the gas-phase addition reaction of MoO2Cl2 with H2S giving MoO(OH)(SH)Cl2 was studied in transition-state theory with Eckart tunneling on PW6B95-D3(BJ)//ωB97X-D3(BJ) (remark: not checked against measurements; may be far slower at low pressure), where its log₁₀[k_∞(100 °C)/(cm³ molec⁻¹ s⁻¹)] equals -25.1, its log₁₀[k_∞(200 °C)/(cm³ molec⁻¹ s⁻¹)] equals -22.8, its log₁₀[k_∞(300 °C)/(cm³ molec⁻¹ s⁻¹)] equals -21.2 and its log₁₀[k_∞(400 °C)/(cm³ molec⁻¹ s⁻¹)] equals -20.0.
Within transition-state theory with Eckart tunneling on PW6B95-D3(BJ)//ωB97X-D3(BJ), the gas-phase proton-transfer reaction In(CH3)F2 + HF → InF3 + CH4 (remark: the same calculation in ωB97M-V missed its lab check on rates) is found to have a log₁₀[k_∞(100 °C)/(cm³ molec⁻¹ s⁻¹)] of -21.9, a log₁₀[k_∞(200 °C)/(cm³ molec⁻¹ s⁻¹)] of -20.1, a log₁₀[k_∞(300 °C)/(cm³ molec⁻¹ s⁻¹)] of -18.9 and a log₁₀[k_∞(400 °C)/(cm³ molec⁻¹ s⁻¹)] of -18.0.
the O-atom transfer CoCl2(g) + N2O(g) → CoOCl2(g) + N2(g) was studied in transition-state theory with Eckart tunneling on r2SCAN-D4//ωB97X-D3(BJ) (remark: the same calculation in ωB97M-V missed its lab check on rates; a far lower saddle may exist), where its log₁₀[k_∞(100 °C)/(cm³ molec⁻¹ s⁻¹)] equals -23.2, its log₁₀[k_∞(200 °C)/(cm³ molec⁻¹ s⁻¹)] equals -20.8, its log₁₀[k_∞(300 °C)/(cm³ molec⁻¹ s⁻¹)] equals -19.1 and its log₁₀[k_∞(400 °C)/(cm³ molec⁻¹ s⁻¹)] equals -17.9.
the gas-phase abstraction NiCl2 + GeH3 → NiCl + GeH3Cl was studied in transition-state theory with Eckart tunneling on CCSD(T)//ωB97X-D3(BJ) (remark: not checked against measurements; in ωB97M-V at 300 °C it's limited by collisions, so only an upper bound; overstated, as the saddle lies below the reactants; its basis overbinds saddles with such heavy atoms, so the barrier is probably too low), where its log₁₀[k_∞(100 °C)/(cm³ molec⁻¹ s⁻¹)] equals -9.5, its log₁₀[k_∞(200 °C)/(cm³ molec⁻¹ s⁻¹)] equals -9.4, its log₁₀[k_∞(300 °C)/(cm³ molec⁻¹ s⁻¹)] equals -9.4 and its log₁₀[k_∞(400 °C)/(cm³ molec⁻¹ s⁻¹)] equals -9.4.
Within transition-state theory with Eckart tunneling on PBE0-D3(BJ)//ωB97X-D3(BJ), the gas-phase reaction MoH2Cp2 + Si(OCH3)(OSiH3)3 → MoH(OSi(OSiH3)3)Cp2 + CH4 (second reactant: a molecular model of a methoxy group; surface modeled: silica) (remark: not checked against measurements) is found to have a log₁₀[k_∞(100 °C)/(cm³ molec⁻¹ s⁻¹)] of -54.0, a log₁₀[k_∞(200 °C)/(cm³ molec⁻¹ s⁻¹)] of -46.2, a log₁₀[k_∞(300 °C)/(cm³ molec⁻¹ s⁻¹)] of -41.1 and a log₁₀[k_∞(400 °C)/(cm³ molec⁻¹ s⁻¹)] of -37.4.
the homogeneous gas reaction in which InHCl2 and SiH4 swap ligands to yield InH2Cl and SiH3Cl was studied in transition-state theory with Eckart tunneling on r2SCAN-D4//ωB97X-D3(BJ) (remark: not checked against measurements), where its log₁₀[k_∞(100 °C)/(cm³ molec⁻¹ s⁻¹)] equals -23.2, its log₁₀[k_∞(200 °C)/(cm³ molec⁻¹ s⁻¹)] equals -21.1, its log₁₀[k_∞(300 °C)/(cm³ molec⁻¹ s⁻¹)] equals -19.6 and its log₁₀[k_∞(400 °C)/(cm³ molec⁻¹ s⁻¹)] equals -18.6.
Within transition-state theory with Eckart tunneling on PBE0-D3(BJ)//ωB97X-D3(BJ), the gas-phase proton-transfer reaction HfCl4 + CH3SH → Hf(CH3S)Cl3 + HCl (remark: the same calculation in ωB97M-V missed its lab check on rates) is found to have a log₁₀[k_∞(100 °C)/(cm³ molec⁻¹ s⁻¹)] of -20.6, a log₁₀[k_∞(200 °C)/(cm³ molec⁻¹ s⁻¹)] of -19.2, a log₁₀[k_∞(300 °C)/(cm³ molec⁻¹ s⁻¹)] of -18.2 and a log₁₀[k_∞(400 °C)/(cm³ molec⁻¹ s⁻¹)] of -17.5.
the protolysis reaction NbF5(g) + CH3C(O)OH(g) → Nb(CH3C(O)O)F4(g) + HF(g) was studied in transition-state theory with Eckart tunneling on CCSD(T)//ωB97X-D3(BJ) (remark: the same calculation in ωB97M-V missed its lab check on rates; overstated, as the saddle lies below the reactants; its basis overbinds saddles with such heavy atoms, so the barrier is probably too low), where its log₁₀[k_∞(100 °C)/(cm³ molec⁻¹ s⁻¹)] equals -13.2, its log₁₀[k_∞(200 °C)/(cm³ molec⁻¹ s⁻¹)] equals -13.6, its log₁₀[k_∞(300 °C)/(cm³ molec⁻¹ s⁻¹)] equals -13.8 and its log₁₀[k_∞(400 °C)/(cm³ molec⁻¹ s⁻¹)] equals -13.9.
Within transition-state theory with Eckart tunneling on r2SCAN-D4//ωB97X-D3(BJ), the gas-phase protolysis Pt(MeCp)(CH3)3 + CH3C(O)OH → Pt(CH3C(O)O)(MeCp)(CH3)2 + CH4 (remark: the same calculation in ωB97M-V missed its lab check on rates) is found to have a log₁₀[k_∞(100 °C)/(cm³ molec⁻¹ s⁻¹)] of -27.5, a log₁₀[k_∞(200 °C)/(cm³ molec⁻¹ s⁻¹)] of -25.1, a log₁₀[k_∞(300 °C)/(cm³ molec⁻¹ s⁻¹)] of -23.4 and a log₁₀[k_∞(400 °C)/(cm³ molec⁻¹ s⁻¹)] of -22.2.
the gas-phase oxidative addition Pt(CH3)2(cod) + CH3CH2I → Pt(C2H5)(CH3)2(cod)I (cod: 1,5-cyclooctadiene) was studied in transition-state theory with Eckart tunneling on ωB97M-V//ωB97X-D3(BJ) (remark: this method missed its lab check on rates; may be far slower at low pressure; backside and radical paths weren't searched), where its log₁₀[k_∞(100 °C)/(cm³ molec⁻¹ s⁻¹)] equals -37.0, its log₁₀[k_∞(200 °C)/(cm³ molec⁻¹ s⁻¹)] equals -32.4, its log₁₀[k_∞(300 °C)/(cm³ molec⁻¹ s⁻¹)] equals -29.4 and its log₁₀[k_∞(400 °C)/(cm³ molec⁻¹ s⁻¹)] equals -27.2.
the homogeneous gas reaction in which RhCl3 and SiH(CH3)3 swap ligands to yield RhHCl2 and SiCl(CH3)3 was studied in transition-state theory with Eckart tunneling on PW6B95-D3(BJ)//ωB97X-D3(BJ) (remark: not checked against measurements; in ωB97M-V at 300 °C it's limited by collisions, so only an upper bound; a ground state's spin is unsure; needs a change of spin, so may be far slower; overstated, as the saddle lies below the reactants), where its log10 of the high-pressure-limit rate constant (cm³ molecule⁻¹ s⁻¹) for the singlet pathway at 100 °C equals -9.5, its log10 of the high-pressure-limit rate constant (cm³ molecule⁻¹ s⁻¹) for the singlet pathway at 200 °C equals -9.5, its log10 of the high-pressure-limit rate constant (cm³ molecule⁻¹ s⁻¹) for the singlet pathway at 300 °C equals -9.4 and its log10 of the high-pressure-limit rate constant (cm³ molecule⁻¹ s⁻¹) for the singlet pathway at 400 °C equals -9.4.
Within transition-state theory with Eckart tunneling on ωB97M-V//ωB97X-D3(BJ), the protolysis reaction Co(CH2CHCH2)(CO)3(g) + (CH3)3CNH2(g) → Co((CH3)3CNH)(CO)3(g) + CH3CHCH2(g) (remark: this method missed its lab check on rates; needs a change of spin, so may be far slower) is found to have a decadic logarithm of the infinite-pressure rate coefficient in cm³ s⁻¹ molecule⁻¹ for the triplet route at 100 °C of -31.6, a decadic logarithm of the infinite-pressure rate coefficient in cm³ s⁻¹ molecule⁻¹ for the triplet route at 200 °C of -28.0, a decadic logarithm of the infinite-pressure rate coefficient in cm³ s⁻¹ molecule⁻¹ for the triplet route at 300 °C of -25.6 and a decadic logarithm of the infinite-pressure rate coefficient in cm³ s⁻¹ molecule⁻¹ for the triplet route at 400 °C of -23.8.
Within transition-state theory with Eckart tunneling on PBE0-D3(BJ)//ωB97X-D3(BJ), the gas-phase protolysis ScCp3 + N2H4 → Sc(NH2NH)Cp2 + CpH (remark: the same calculation in ωB97M-V missed its lab check on rates) is found to have a log₁₀[k_∞(100 °C)/(cm³ molec⁻¹ s⁻¹)] of -13.7, a log₁₀[k_∞(200 °C)/(cm³ molec⁻¹ s⁻¹)] of -13.9, a log₁₀[k_∞(300 °C)/(cm³ molec⁻¹ s⁻¹)] of -14.0 and a log₁₀[k_∞(400 °C)/(cm³ molec⁻¹ s⁻¹)] of -14.1.
Within transition-state theory with Eckart tunneling on PW6B95-D3(BJ)//ωB97X-D3(BJ), the gas-phase ligand exchange TaH3Cp2 + AlH3 → TaH4Cp + AlH2Cp (remark: not checked against measurements; in ωB97M-V at 300 °C it's limited by the products' separation, so only an upper bound; part of the path wasn't followed, so the barrier may be higher) is found to have a log₁₀[k_∞(100 °C)/(cm³ molec⁻¹ s⁻¹)] of -31.9, a log₁₀[k_∞(200 °C)/(cm³ molec⁻¹ s⁻¹)] of -26.4, a log₁₀[k_∞(300 °C)/(cm³ molec⁻¹ s⁻¹)] of -22.8 and a log₁₀[k_∞(400 °C)/(cm³ molec⁻¹ s⁻¹)] of -20.2.
the gas-phase proton-transfer reaction HfCl3F + HCl → HfCl4 + HF was studied in transition-state theory with Eckart tunneling on CCSD(T)//ωB97X-D3(BJ) (remark: the same calculation in ωB97M-V missed its lab check on rates; its basis overbinds saddles with such heavy atoms, so the barrier is probably too low), where its log₁₀[k_∞(100 °C)/(cm³ molec⁻¹ s⁻¹)] equals -17.1, its log₁₀[k_∞(200 °C)/(cm³ molec⁻¹ s⁻¹)] equals -16.3, its log₁₀[k_∞(300 °C)/(cm³ molec⁻¹ s⁻¹)] equals -15.7 and its log₁₀[k_∞(400 °C)/(cm³ molec⁻¹ s⁻¹)] equals -15.3.
Within transition-state theory with Eckart tunneling on CCSD(T)//ωB97X-D3(BJ), the gas-phase proton-transfer reaction SiH2ClF + HF → SiH2F2 + HCl (remark: the same calculation in ωB97M-V missed its lab check on rates) is found to have a log₁₀[k_∞(100 °C)/(cm³ molec⁻¹ s⁻¹)] of -27.5, a log₁₀[k_∞(200 °C)/(cm³ molec⁻¹ s⁻¹)] of -24.4, a log₁₀[k_∞(300 °C)/(cm³ molec⁻¹ s⁻¹)] of -22.4 and a log₁₀[k_∞(400 °C)/(cm³ molec⁻¹ s⁻¹)] of -20.9.
the gas-phase abstraction Rh(CH3NC(CH3)NCH3)(CO)2 + Cl → Rh(CH3NC(CH2)NCH3)(CO)2 + HCl (Me-amd: N,N'-dimethylacetamidinate) was studied in transition-state theory with Eckart tunneling on PBE0-D3(BJ)//ωB97X-D3(BJ) (remark: not checked against measurements; overstated, as the saddle lies below the reactants; the pair may be trapped as a complex), where its log₁₀[k_∞(100 °C)/(cm³ molec⁻¹ s⁻¹)] equals -9.4, its log₁₀[k_∞(200 °C)/(cm³ molec⁻¹ s⁻¹)] equals -9.4, its log₁₀[k_∞(300 °C)/(cm³ molec⁻¹ s⁻¹)] equals -9.4 and its log₁₀[k_∞(400 °C)/(cm³ molec⁻¹ s⁻¹)] equals -9.5.
the gas-phase abstraction channel Cu(iPr-amd) + NH2 → Cu(CH3CH(CH2)NC(CH3)NCH(CH3)CH3) + NH3 (iPr-amd: N,N'-diisopropylacetamidinate) was studied in transition-state theory with Eckart tunneling on ωB97M-V//ωB97X-D3(BJ) (remark: not checked against measurements; overstated, as the saddle lies below the reactants; the pair may be trapped as a complex), where its log₁₀[k_∞(100 °C)/(cm³ molec⁻¹ s⁻¹)] equals -9.3, its log₁₀[k_∞(200 °C)/(cm³ molec⁻¹ s⁻¹)] equals -9.5, its log₁₀[k_∞(300 °C)/(cm³ molec⁻¹ s⁻¹)] equals -10.0 and its log₁₀[k_∞(400 °C)/(cm³ molec⁻¹ s⁻¹)] equals -10.4.
the gas-phase abstraction Cu(Me-amd) + CH3 → Cu(CH3NC(CH2)NCH3) + CH4 (Me-amd: N,N'-dimethylacetamidinate) was studied in transition-state theory with Eckart tunneling on PBE0-D3(BJ)//ωB97X-D3(BJ) (remark: not checked against measurements), where its log₁₀[k_∞(100 °C)/(cm³ molec⁻¹ s⁻¹)] equals -16.4, its log₁₀[k_∞(200 °C)/(cm³ molec⁻¹ s⁻¹)] equals -15.8, its log₁₀[k_∞(300 °C)/(cm³ molec⁻¹ s⁻¹)] equals -15.4 and its log₁₀[k_∞(400 °C)/(cm³ molec⁻¹ s⁻¹)] equals -15.0.
Within transition-state theory with Eckart tunneling on ωB97M-V//ωB97X-D3(BJ), the gas-phase protolysis MoO2F2 + H2O2 → MoO2(OOH)F + HF (remark: this method missed its lab check on rates) is found to have a log₁₀[k_∞(100 °C)/(cm³ molec⁻¹ s⁻¹)] of -18.6, a log₁₀[k_∞(200 °C)/(cm³ molec⁻¹ s⁻¹)] of -17.8, a log₁₀[k_∞(300 °C)/(cm³ molec⁻¹ s⁻¹)] of -17.2 and a log₁₀[k_∞(400 °C)/(cm³ molec⁻¹ s⁻¹)] of -16.7.
Within transition-state theory with Eckart tunneling on r2SCAN-D4//ωB97X-D3(BJ), the homogeneous gas reaction in which SnH3(CH3) and SiH4 swap ligands to yield SnH4 and SiH3CH3 (remark: not checked against measurements) is found to have a log₁₀[k_∞(100 °C)/(cm³ molec⁻¹ s⁻¹)] of -49.6, a log₁₀[k_∞(200 °C)/(cm³ molec⁻¹ s⁻¹)] of -41.8, a log₁₀[k_∞(300 °C)/(cm³ molec⁻¹ s⁻¹)] of -36.7 and a log₁₀[k_∞(400 °C)/(cm³ molec⁻¹ s⁻¹)] of -33.1.
the gas-phase proton-transfer reaction GeH4 + CH3CH2OH → GeH3OCH2CH3 + H2 was studied in transition-state theory with Eckart tunneling on ωB97M-V//ωB97X-D3(BJ) (remark: this method missed its lab check on rates), where its log₁₀[k_∞(100 °C)/(cm³ molec⁻¹ s⁻¹)] equals -37.2, its log₁₀[k_∞(200 °C)/(cm³ molec⁻¹ s⁻¹)] equals -32.2, its log₁₀[k_∞(300 °C)/(cm³ molec⁻¹ s⁻¹)] equals -28.8 and its log₁₀[k_∞(400 °C)/(cm³ molec⁻¹ s⁻¹)] equals -26.4.
Co(tmeda)Cl2 + NH2 → Co(CH3N(CH3)CH2CHN(CH3)CH3)Cl2 + NH3 (gas-phase abstraction) (tmeda: tetramethylethylenediamine) was studied in transition-state theory with Eckart tunneling on ωB97M-V//ωB97X-D3(BJ) (remark: not checked against measurements; spin-contaminated), where its log₁₀[k_∞(100 °C)/(cm³ molec⁻¹ s⁻¹)] equals -14.6, its log₁₀[k_∞(200 °C)/(cm³ molec⁻¹ s⁻¹)] equals -14.4, its log₁₀[k_∞(300 °C)/(cm³ molec⁻¹ s⁻¹)] equals -14.2 and its log₁₀[k_∞(400 °C)/(cm³ molec⁻¹ s⁻¹)] equals -14.1.
the gas-phase proton-transfer reaction MoO(OH)2Cl2 + H2O → MoO(OH)3Cl + HCl was studied in transition-state theory with Eckart tunneling on PBE0-D3(BJ)//ωB97X-D3(BJ) (remark: the same calculation in ωB97M-V missed its lab check on rates), where its log₁₀[k_∞(100 °C)/(cm³ molec⁻¹ s⁻¹)] equals -14.8, its log₁₀[k_∞(200 °C)/(cm³ molec⁻¹ s⁻¹)] equals -14.6, its log₁₀[k_∞(300 °C)/(cm³ molec⁻¹ s⁻¹)] equals -14.4 and its log₁₀[k_∞(400 °C)/(cm³ molec⁻¹ s⁻¹)] equals -14.2.